## bare ruthenium(0001), reaction Ru(tmm)(CO)3 → C7H5O3Ru* + H* (by C-H scission; Ru(tmm)(CO)3 = tricarbonyl(trimethylenemethane)ruthenium) at a full inhibitor layer of acetone (bound by acetone → C3H5O* + ½ H2; 4.4 per nm²), less one molecule per cell,, 1.57 nm² slab cell, gas phase at 10 Pa
transition-state theory on r²SCAN+rVV10 results
remark: not checked against measurements; a lower path may exist; an unconfirmed saddle; the inhibitors move aside, over an unknown barrier; with estimated vibrations
log10(A / s⁻¹) for the reaction from the adsorbed state at 250 °C: 12.5
log10 of the rate constant from the adsorbed state in s⁻¹ at 250 °C: 7.0

## amorphous HfO2 with 6.7 OH per nm², reaction O-H* + HfCp(NMe2)3 → O-Hf(C5H5)(NMe2)2* + HNMe2 (HfCp(NMe2)3 = (cyclopentadienyl)tris(dimethylamido)hafnium) at a full inhibitor layer of octylphosphonic acid (bound by OctPO3H2 + OH* → PC8H17O3* + H* + H2O; 5.0 per nm²), less one molecule per cell,, 1.19 nm² cell
ωB97M-V//r²SCAN+rVV10 results
remark: not checked against measurements; from a constrained structure, not a true saddle; one patch of a glass that a learned potential made; the reference layer relaxed to a lower form
ETS relative to the separated reactants: 6.48 eV
reaction barrier from the adsorbed state: 7.36 eV
shift of the transition-state energy by the inhibitor, inhibited less uninhibited surface, each at its best site: 8.29 eV

## a-Si3N4 slab terminated by NH2 (4.3 nm⁻²) and NH (4.3 nm⁻²), reaction [C9H21NO3Si]H* + Ru(EtCp)2 → [C9H21NO3Si]Ru(EtCp)* + EtCpH (Ru(EtCp)2 = bis(ethylcyclopentadienyl)ruthenium) at a full inhibitor layer of (3-aminopropyl)triethoxysilane (bound by APTES → SiC9H22NO3* + H*; 1.7 per nm²), 1.16 nm² slab cell, gas phase at 10 Pa
transition-state theory on ωB97M-V//r²SCAN+rVV10 results
remark: not checked against measurements; a spectator ligand has slipped on or left its metal; an unconfirmed saddle; its edge-sharing tetrahedra may be unusually reactive; one patch of a glass that a learned potential made; the reference layer relaxed to a lower form; the slab has a lower form; with estimated vibrations
log10 of the rate constant from the adsorbed state in s⁻¹ at 250 °C: -27.5

## bare copper(111), reaction SiH2(NEt2)2 → SiH(NEt2)2* + H* (SiH2(NEt2)2 = bis(diethylamino)silane) at a full inhibitor layer of butanethiol (bound by BuSH → C4H9S* + ½ H2; 6.1 per nm²), surface cell area 1.48 nm²
r²SCAN+rVV10 results
remark: not checked against measurements; a surface atom is drawn up, over an unknown barrier; from a constrained structure, not a true saddle; its electronic state is in doubt
ETS relative to the separated reactants: 3.40 eV
reaction barrier from the adsorbed state: 3.87 eV
shift of the transition-state energy by the inhibitor, inhibited less uninhibited surface, each at its best site: 5.12 eV

## hydroxylated monoclinic ZrO2(-111), with 4.5 bridging OH per nm², carrying the product of Mo(PhEt)2 → Mo(PhEt)* + PhEt, reaction Mo(PhEt)* + H2 → MoH(PhEt·H)*, surface cell area 1.33 nm²
rev-vdW-DF2//r²SCAN+rVV10 results
remark: not checked against measurements; the path runs on past a lower product; the precursor's own reaction is doubtful
ΔE_rxn (separated reactants → adsorbed products): -0.32 eV

## bare tungsten(110), H2O adsorbed on a full inhibitor layer of butyl(dimethylamino)dimethylsilane (bound by SiMe2(nBu)(NMe2) → SiC8H20N* + ½ H2; 2.0 per nm²), surface cell area 1.48 nm²
RPBE//r²SCAN+rVV10 results
remark: r2SCAN+rVV10 missed its lab check on layers' densities and losses
molecular E_ads, negative for exothermic adsorption: 0.52 eV

## Mo(110)-(2×1)-O (0.5 ML, threefold hollow sites), reaction [C4H9S]* + Ru(EtCp)2 → EtCp* + [C4H9S]Ru(EtCp) (Ru(EtCp)2 = bis(ethylcyclopentadienyl)ruthenium) at a full inhibitor layer of butanethiol (bound by BuSH → C4H9S* + ½ H2; 5.0 per nm²), less one molecule per cell,, 1.82 nm² slab cell, gas phase at 10 Pa
transition-state theory on optB88-vdW//r²SCAN+rVV10 results
remark: not checked against measurements; a higher saddle may lie on the way; from a constrained structure, not a true saddle; the reference layer relaxed to a lower form; with estimated vibrations
log10 of the rate constant from the adsorbed state in s⁻¹ at 250 °C: -19.0

## bare (100) face of TiN, reaction [C6H5S]* + Mo(CO)6 → [C6H5S]Mo(CO)5* + CO at a full inhibitor layer of benzenethiol (bound by PhSH → C6H5S* + ½ H2; 2.8 per nm²), less one molecule per cell,, surface cell area 1.78 nm²
rev-vdW-DF2//r²SCAN+rVV10 results
remark: not checked against measurements; its electronic state is in doubt
reaction barrier from the adsorbed state: 1.33 eV

## Si(100)-2×1 fully covered by H–Si–Si–NH2 dimers with the same orientation along the row, reaction Ru(dmbd)(CO)3 → Ru(dmbd)(CO)2* + CO (Ru(dmbd)(CO)3 = tricarbonyl(2,3-dimethylbutadiene)ruthenium), 1.18 nm² slab cell, gas phase at 10 Pa
transition-state theory on optB88-vdW//r²SCAN+rVV10 results
remark: r2SCAN+rVV10 missed its lab check on sticking probabilities
log10 of net reaction events per site per second at 150 °C, disregarding competing reactions: -10.8
log10 of net reaction events per site per second at 250 °C, disregarding competing reactions: -8.9
log10 of net reaction events per site per second at 350 °C, disregarding competing reactions: -7.6
log10 of net reaction events per site per second at 450 °C, disregarding competing reactions: -6.6

## a-SiO2 (4.1 OH/nm²), dicarbonyl(cyclopentadienyl)(ethyl)ruthenium adsorbed on a full inhibitor layer of bis(dimethylamino)dimethylsilane (bound by SiMe2(NMe2)2 + H* → SiC4H12N* + C2H7N; 2.1 per nm²), 1.45 nm² slab cell, gas phase at 10 Pa
transition-state theory on r²SCAN+rVV10 results
remark: not checked against measurements; one patch of a glass that a learned potential made; the slab has a lower form; with estimated vibrations
log10 θeq of the intact molecule at 250 °C, neglecting reactions: -7.4

## O-Mo(PhEt)(PhEt·H)*-modified a-TiO2 (4.1 OH per square nanometre), the chemisorbed product of O-H* + Mo(PhEt)2 → O-Mo(PhEt)(PhEt·H)*, reaction Mo(PhEt)(PhEt·H)* + H2 → MoH(PhEt)* + PhEt·H2, 1.46 nm² slab cell, gas phase at 10 Pa
transition-state theory on rev-vdW-DF2//r²SCAN+rVV10 results
remark: not checked against measurements; one patch of a glass that a learned potential made; other bonds change too; the precursor's own reaction is doubtful
kB T² d ln k_des/dT for the gaseous product at 250 °C: 0.68 eV
log10 of the first-order rate constant for desorption of the gaseous product in s⁻¹ at 250 °C: 12.5

## a-WO3 surface (4.1 OH nm⁻²) representing the native oxide of tungsten, reaction C4H10O3P* + H2O → BuPO3H2 + OH* at a full inhibitor layer of butylphosphonic acid (bound by BuPO3H2 + OH* → PC4H10O3* + H2O; 1.4 per nm²), 1.46 nm² slab cell, gas phase at 10 Pa
transition-state theory on HSE06-D3(BJ)//r²SCAN+rVV10 results
remark: r2SCAN+rVV10 missed its lab check on layers' densities and losses; an approximate top, which may be no true saddle; an unconfirmed saddle; one patch of a glass that a learned potential made; with estimated vibrations
Arrhenius activation energy of the surface reaction starting from the adsorbed state at 250 °C: 1.98 eV
log10 of the rate constant from the adsorbed state in s⁻¹ at 250 °C: -3.9
log10 of the reverse rate constant in s⁻¹ at 250 °C: 1.2
decadic logarithm of the reaction probability per incident molecule at 250 °C: -15.4